DFT results

r2SCAN predicts that Mo2N on In2AsP(001) has an interfacial energy γ of 0.76 J/m2.
r2SCAN predicts that MoSi2 on Si(111), with segregated Ir has an interfacial energy γ of 1.15 J/m2.